Computed values

compound	space group	expt.	method	E<sub>form</sub> [eV per atom]
triclinic NH<sub>2</sub>S<sub>2</sub>Cl<sub>3</sub>	P1, no. 1	-	r2SCAN+D4	-0.19
Ba5Pb11F32	I4/mmm	-	PBE0	-2.93
rhombohedral AISe	R-3m, no. 166	AgInSe2 (I-42d): formation enthalpy -241.8 kJ/mol, or -0.6265 eV/atom	r2SCAN+rVV10	-0.48
orthorhombic Re<sub>2</sub>BeB<sub>2</sub>	Cmmm, no. 65	-	r2SCAN	-0.25
monoclinic NaNiMn<sub>2</sub>O<sub>6</sub>	Cm, no. 8	-	PBE	-1.52
rhombohedral CaSnSe<sub>2</sub>	R-3m, no. 166	-	HSE06	-1.26
tetragonal Sr<sub>2</sub>IBrF<sub>2</sub>	P4mm, no. 99	-	r2SCAN+rVV10	-3.29
trigonal BaGaSn	P3m1, no. 156	-	r2SCAN	-0.66